Computed values

Crystal & Symmetry & System & Method & Remark & Result \\
\hline
ordered Cd0.5Zn0.5O(010) & Cmc2_1, #36 & d_slab = 19.0 Å & HSEsol & - & calculated electronic band gap 1.1 eV \\
BaRh2In & - & thin (10-10)-oriented layer, ca. 12 Å thick, in the ordered crystal's own setting, outermost Rh sites occupied by Co & HSE12 & - & magnetic moment per atom 0.5 Bohr magnetons per atom \\
Sr2In2O5(100) & C2/m, #12 & d_slab = 14.4 Å & r2SCAN & - & VBM depth below vacuum 4.1 eV \\
AgNi2GaF8(100) & Cmmm, #65 & d_slab = 10.0 Å & WC & - & magnetic moment per atom 0.3 Bohr magnetons per atom \\
AuCu5Zn2 & Pbam, #55 & neutral Zn vacancy defect, supercell of 32 atoms & r2SCAN & - & mean radial displacement of the defect's first coordination shell (positive outward) -0.037 angstrom; maximum atomic displacement in the host lattice 0.108 angstrom \\
VMoSi & - & thin (10-10)-oriented layer, ca. 12 Å thick, in the ordered crystal's own setting, outermost V sites occupied by Nb & HSE12 & - & N(E) within ~0.2 eV of EF 0.457 states/eV per atom \\
Ra2CdBi2 & Ibam, #72 & neutral Cd self-interstitial, 30-site supercell, all Δμ = 0 relative to the elemental phases & r2SCAN+SOC & doubtful: it includes the strain energy of another functional's geometry & energy of formation 1.0 eV \\
La4PdAg3 & P4/mmm & Li substituting for Ag (14-fold site), 1 in 12 & SG4 & - & N(E) within ~0.4 eV of EF 1.038 states/eV per atom \\
Mo2IrCo & P4/mmm & - & PBEsol & - & elastic-constant Debye temperature TD 481.6 K \\
SnSTe & P2_1/c, #14 & - & r2SCAN+D3(BJ) & - & median optical excitation energy 4.424 eV \\
Hf2O & Pnnm & Cl substituting for O, 1 in 8 & r2SCAN & doubtful & energy of substitution 5.0 eV \\
BaSrTl4S4 & P2/m & - & r2SCAN+rVV10+SOC & - & calculated electronic band gap 1.6 eV \\
Ga4As3Bi & C2, #5 & substitutional In on the Ga site (next to 2 As and 2 Bi), sublattice concentration 1/24 & LDA & doubtful: it includes the strain energy of another functional's geometry & energy of substitution 0.5 eV \\
HfPd6Zn5(010) & Cmmm, #65 & d_slab = 12.0 Å & PBEsol & - & E_surf 1.6 J m⁻² \\
UNi4Zn & F-43m & - & PBEsol+SOC & - & N(E) within ~0.4 eV of EF 1.274 states/eV per atom \\
Mg3Al2Se6 & R3 & Cu substituting for Mg, 1 in 9 & PBEsol+SOC & - & net μ_spin per cell 0.995 Bohr magnetons; max. atomic spin moment ms 0.241 Bohr magnetons; maximum on-site orbital magnetic moment (absolute value) 0.008 Bohr magnetons \\
Cu5Al & P3m1 & Zn substituting for Al (site 1 of 2), 25% Zn & r2SCAN & - & unit-cell parameter a 2.596 angstrom; lattice constant c 24.68 angstrom; mean dopant-site bond length (CN = 12) 2.596 angstrom; volumetric strain based on volume per atom -0.494 % \\
GaAl5(11-20) & P-6m2, #187 & d_slab = 8.5 Å & HISS+SOC & doubtful: it includes the strain energy of another functional's geometry & E_surf 0.9 J m⁻² \\
Ca2NH & Fd-3m & (110) surface, 8.8 Å film & r2SCAN+D3(BJ) & - & E_surf 1.5 J m⁻² \\
In3AsSb2 & Cm, #8 & neutral antisite In on the As sublattice (5-fold site), 24-site supercell, all Δμ = 0 relative to the elemental phases & r2SCAN & doubtful: it includes the strain energy of another functional's geometry & energy of formation 0.3 eV \\
Ta2Co2AlSb & I-42d & - & r2SCAN & - & unit-cell parameter a 5.818 angstrom; lattice constant c 11.63 angstrom \\
Hf5BN4 & I4/m, #87 & - & PBEsol & - & average volume per atom 12 Å3/atom \\
SrRuOsO6(11-20) & P312, #149 & d_slab = 7.9 Å & r2SCAN & doubtful & electron affinity 5.0 eV \\
HfTiMoCu & P4mm, #99 & neutral Hf vacancy defect, supercell of 32 atoms & r2SCAN+SOC & - & N(E) within ~0.4 eV of EF 0.887 states/eV per atom \\
Ti3Fe5RuGe3 & Imm2 & - & PET-OMat-S+D3(BJ) (machine-learned potential) & - & bulk modulus B 223 GPa \\
ordered Ba0.5Sr0.25Ca0.25 & P4mm, #99 & substitutional Mg on the Ba site (next to 8 Ba, 4 Ca and 2 Sr), sublattice concentration 1/16 & MACE-MPA-0 (machine-learned potential) & doubtful: it relaxed to a cell whose proportions differ from the given one's by over 8% & energy of substitution 0.3 eV \\
Pd8Cu & I4/mmm, #139 & - & EAM (force field) & without LO-TO splitting & ω_max(Γ) 192 cm^-1 \\
HfPd2Cu & - & thin (100)-oriented layer, thickness ≈ 8 Å, indexed as {110} in the underlying tetragonal cell & HSE06 & - & N(E) within ~0.2 eV of EF 0.596 states/eV per atom \\
USiS(100) & P4/nmm, #129 & d_slab = 9.3 Å & LDA & - & magnetic moment per atom 0.6 Bohr magnetons per atom \\
ordered Cd0.25Hg0.25Zn0.5S & P-42m, #111 & substitutional Au on the Zn site, sublattice concentration 1/8 & r2SCAN & - & energy of substitution 2.9 eV \\
HfVSnS6 & Cm & - & GW (G0W0@r2SCAN) & doubtful & calculated electronic band gap 0.5 eV \\
ordered BaCdPBr0.25Cl0.75 & R3m, #160 & - & PET-MAD-S 1.6+D3(BJ) (machine-learned potential) & - & formation energy -1.4 eV per atom \\